Computed values

HISS gives the Hf2NiC(110) surface in Cmcm (9.8 Å film) (remark: doubtful: it includes the strain energy of another functional's geometry) a surface energy of 2.8 J/m².

DFT-LDA gives a nitrogen-on-oxygen substitution (site 1 of 9) in GaAlO3 in Cm (1 in 27) (remark: doubtful: it includes the strain energy of another functional's geometry) a substitution energy of 4.5 eV.